Compound  Symmetry  System  Functional  Remark  Result
VWN2  Amm2  +1.5% uniaxial strain along [001]  DFT-PBEsol  -  average volume per atom 9.4 Å^3/atom
ThB<sub>6</sub>  Pm-3m, #221  -  DFT-PBEsol  -  mean density of states in a window of roughly ±0.2 eV centred on E<sub>F</sub> 0.226 states/eV per atom
Sr2TiNbO6  P4/mmm  -1% biaxial strain in the (001) plane  DFT-PBE  -  mean density of states in a window of roughly ±0.2 eV centred on E<sub>F</sub> 0.199 states/eV per atom; strain energy E<sub>s</sub> 3.234 meV/atom; mean biaxial stress (tension positive) -3.935 GPa
HfNbTi<sub>2</sub>Si<sub>4</sub>  Pmmm, #47  -  r2SCAN+SOC  -  calculated band gap 0.00 eV
In<sub>4</sub>Ga<sub>2</sub>P<sub>3</sub>As<sub>3</sub>  Cm, #8  +2% uniaxial deformation along [001]  DFT-r2SCAN  -  strain energy E<sub>s</sub> 2.101 meV/atom; uniaxial stress σ (positive in tension) 1.395 GPa
Ti<sub>2</sub>SiGe  P2/m, #10  -1.2% uniaxial deformation along [100]  PET-OMat-S (machine-learned potential)  without LO-TO splitting  highest-frequency Γ mode without LO–TO splitting 354 1/cm
Hf<sub>3</sub>Nb<sub>3</sub>C<sub>4</sub>  P3m1, #156  under an applied pressure of 2.5 GPa  DFT-PBEsol  -  mean density of states in a window of roughly ±0.2 eV centred on E<sub>F</sub> 0.493 states/eV per atom
LaTiO<sub>2</sub>Te  P4/mmm, #123  -  DFT-PBE  -  E<sub>form</sub> -1.85 eV/atom
Ti2S3Te  P3m1  -  DFT-PBE  -  mean density of states in a window of roughly ±0.2 eV centred on E<sub>F</sub> 0.623 states/eV per atom
Co<sub>2</sub>PdNiGe<sub>4</sub>  Pm, #6  -  DFT-PBE  doubtful: it includes the strain energy of another functional's geometry  E<sub>form</sub> -0.27 eV/atom
ZrSnP2Cl2  -  sheet, on the lattice of ZrTiP2Cl2  DFT (LDA)  -  mean density of states in a window of roughly ±0.2 eV centred on E<sub>F</sub> 0.349 states/eV per atom
Cr<sub>2</sub>PAs  P-6m2, #187  -  rSCAN  -  mean density of states in a window of roughly ±0.2 eV centred on E<sub>F</sub> 0.533 states/eV per atom; mean Fermi speed 4.470 10⁵ m/s; spin polarization near the Fermi level 40.15 %; maximum atom-resolved spin moment 2.640 μB